PBE0@PBE predicts that the (11-20) surface of anti-CdCl2-type Cs2O (R-3m) (6.2 Å film) has an ionization potential (IP) of 3.8 eV.